{"compound": "ScTi2O5", "space_group": "Cmcm", "method": "DFT (r2SCAN)", "bulk modulus [GPa]": 179}
{"compound": "Bi₃SbS₆", "space_group": "No. 26", "method": "r2SCAN+rVV10", "volume [Å³ per atom]": 25.0}
{"compound": "La₂Pd₅Si₂", "space_group": "No. 123", "system": "(113) face", "method": "DFT (r2SCAN)", "surface energy [J/m²]": 1.24}
{"compound": "Sr₂IrBe", "space_group": "No. 160", "method": "DFT (r2SCAN)", "net magnetic moment [μB per atom]": 0.00}
{"compound": "BaScSi", "space_group": "No. 129", "system": "(001) face", "method": "r2SCAN+rVV10", "surface energy [J/m²]": 0.44}
{"compound": "Cd₄BeS₅", "space_group": "No. 82", "method": "hybrid DFT (HSE06)", "theoretical band gap [eV]": 2.64}
{"compound": "CsIr₆Zn₄As₂", "space_group": "No. 123", "method": "DFT (r2SCAN)", "net magnetic moment [μB per atom]": 0.00}
{"compound": "CuIn₄Nb₅O₂₀", "space_group": "No. 2", "method": "DFT (r2SCAN)", "density [g/cm³]": 6.10, "energy above competing phases [meV/atom]": 38, "cohesive energy [eV/atom]": 5.77}